DFT results

With DFT-HSE06, we obtain for the (100) surface of Zn8Se7S (F-43m) (ending in half a plane of Zn over Se3S, from the bulk band edges) an electron affinity (EA) of 3.48 eV.